First-principles data

| Formula | Symmetry | Theory | Formation energy from the elements [eV/atom] |
|---|---|---|---|
| WMo3N4 | P63mc | AM05 | -0.69 |